the dissociation of adsorbed (CH3)2NNH2 to adsorbed N(CH3)2 and NH2 on the Ru(0001) surface with C2H5 preadsorbed at a coverage of 4.9 nm⁻² (surface cell area 1.02 nm²) was studied in harmonic transition-state theory on optB88-vdW//rev-vdW-DF2 (remark: the same calculation in rev-vdW-DF2 missed its lab check on clean surfaces' barriers; the layer has a lower arrangement that the search missed; the barrier may be too high, as the path starts above the reactants' lowest state; the search may have missed a lower arrangement of the layer; may be too fast, as any rise to the separated fragments isn't counted), where its log10 kf(200 °C) in s⁻¹ equals 6.3, its log10 kf(300 °C) in s⁻¹ equals 7.3 and its log10 kf(400 °C) in s⁻¹ equals 8.0.